{"formula": "copper gold selenide (CuAuSe)", "sg": "Cmcm", "xc": "r2SCAN+rVV10", "net spin moment [Bohr magnetons per atom]": 0.0}
{"formula": "Ru-Pd compound Ru₃Pd", "sg": "P3̄m1", "xc": "r2SCAN meta-GGA", "remark": "the magnetic order is undecided", "net spin moment [Bohr magnetons per atom]": 0.1}
{"formula": "niobium tungsten oxide (NbWO₅)", "sg": "C2/c", "xc": "r2SCAN+U", "net spin moment [Bohr magnetons per atom]": 0.0}
{"formula": "nickel zirconium nitride (NiZrN₂)", "sg": "R3̄m", "xc": "r2SCAN meta-GGA", "net spin moment [Bohr magnetons per atom]": 0.0}
{"formula": "vanadium copper phosphide (VCu₃P₂)", "sg": "C2/m", "xc": "r2SCAN+rVV10", "remark": "the magnetic order is undecided", "net spin moment [Bohr magnetons per atom]": 0.0}
{"formula": "Ti6MnAs", "sg": "Pm-3", "xc": "r2SCAN meta-GGA", "net spin moment [Bohr magnetons per atom]": 0.1}
{"formula": "Cs-Zn-Sn compound Cs₂ZnSn", "sg": "I4₁/amd", "xc": "r2SCAN meta-GGA", "net spin moment [Bohr magnetons per atom]": 0.0}
{"formula": "cerium cobalt indium chloride (CeCoInCl₆)", "sg": "Pnn2", "xc": "r2SCAN+U", "net spin moment [Bohr magnetons per atom]": 0.0}